Computed values

## GaAs (F-43m) with Mg on 3.7% of the Ga sites (8.1×10²⁰ cm⁻³), periodic array of neutral dopants, at the undoped r2SCAN lattice, no spin-orbit coupling
TASK on r2SCAN geometries results
remark: not checked against measurements
energy separation of the L valley from the lowest conduction band minimum in the undoped crystal: 0.337 eV
change in L-valley energy upon doping, measured from the conduction band edge: 0.015 eV

## GaAs:Bi (F-43m, N_Bi = 6.9×10²⁰ cm⁻³, 3.12% of As sites), periodic charge-neutral doping, pristine r2SCAN lattice constants, SOC not included
HSE06 on r2SCAN geometries results
remark: not checked against measurements
energy separation of the L valley from the lowest conduction band minimum in the undoped crystal: 0.411 eV
change in L-valley energy upon doping, measured from the conduction band edge: 0.000 eV